crystal  symmetry  system  method  remark  result
barium silicofluoride (BaSiF$_{6}$)  R$\bar{3}$  -  r2SCAN+D3(BJ)-ATM  -  lowest optical phonon frequency at Γ (imaginary shown as negative) 62.43 cm⁻¹; mean electronic dielectric constant ε$_{∞}$ 2.133; orientationally averaged refractive index in the long-wavelength limit 1.460; birefringence n$_{∥}$ − n$_{⊥}$ relative to the optic axis -0.009
potassium calcium bromide (KCaBr$_{3}$)  Cmcm  -2.25% biaxial strain parallel to (001)  DD-r2SCANH  -  theoretical band-gap energy 7.4 eV
Ba$_{2}$AuInO$_{4}$  P4/mmm  -  HSE06+BSE  -  lowest direct exciton binding energy 0.574 eV
B11 TiAg  P4/nmm  -  HISS  doubtful  average Fermi velocity 4.511 10⁵ m/s